| Formula | Space group | Case | expt. | Theory | Static refractive index (HSE06, independent-particle approximation) | Zero-frequency IPA birefringence from the HSE06 band structure |
|---|---|---|---|---|---|---|
| Mn3NbO8 | P2 | wavelength: 193 | - | HSE06 with independent particles, at long wavelengths | 2.49 | 0.189 |
| SeSi | #186 | wavelength: 248 | - | HSE06 with independent particles, at long wavelengths | 2.42 | 0.540 |
| distorted perovskite CaHfS3 | - | wavelength: 248 | - | HSE06 with independent particles, at long wavelengths | 2.62 | 0.057 |
| MnO4Pt | #18 | wavelength: 193 | - | HSE06 with independent particles, at long wavelengths | 2.77 | 0.117 |
| AlAs4CuGe2 | #82 | wavelength: 193 | - | HSE06 with independent particles, at long wavelengths | 3.43 | 0.028 |
| CoOs2P6 | P-1 | wavelength: 248 | - | HSE06 with independent particles, at long wavelengths | 3.80 | 0.108 |
| CaO3Ti | #167 | wavelength: 193 | CaO3Ti (Pnma): refractive index = 2.4 (single crystal, at 589 nm); CaO3Ti (perovskite, Pnma): size of the birefringence = 0.017 (at 589 nm) | HSE06 with independent particles, at long wavelengths | 2.15 | 0.021 |
| Pd2RbTe3 | #166 | wavelength: 248 | - | HSE06 with independent particles, at long wavelengths | 3.59 | 0.925 |
| Nd2PbS4 | #122 | wavelength: 193 | - | HSE06 with independent particles, at long wavelengths | 2.83 | 0.054 |
| NaNiF5 | P212121 | wavelength: 193 | - | HSE06 with independent particles, at long wavelengths | 1.74 | 0.014 |